With r2SCAN+rVV10 with independent particles and HSE06's gap, we obtain for freieslebenite (AgPbSbS₃) (gap: HSE06, wavelength: 589, thickness: 500) a difference in optical absorption threshold between polarizations of 0.15 eV, an absorption coefficient at 589 nm of 1.10 per μm, a theoretical maximum solar cell efficiency for a film 500 nm thick of 19.6 % and an electronic contribution to the relative permittivity at the independent-particle level of 9.65.